Simulation summary

Q: What does HSE06 hybrid DFT give for BiDyTe3 (space group R3m) (remark: 4f levels left out)?
A: The calculated bandgap is 1.43 eV.

Q: What does the study of a defect (r2SCAN, against HSE06's band edges) give for cadmium-site lithium in CdP4Si2Zn (space group I-4)?
A: The ΔHf of the defect at EF = E_VBM + Eg/2 in its most favorable growth limit is 0.32 eV and the mid-gap defect formation energy minimised over sites and allowed chemical potentials is 0.32 eV.